NaMo3Se3 (P63/m): calculated and measured properties

Lattice constant c: calculated: r²SCAN 4.487 Å; GGA-PBEsol 4.463 Å; GGA-PBE 4.509 Å | measured: 4.49 Å
Lattice constant a: calculated: GGA-PBEsol 8.598 Å; GGA-PBE 8.83 Å; r²SCAN 8.779 Å | measured: 8.629 Å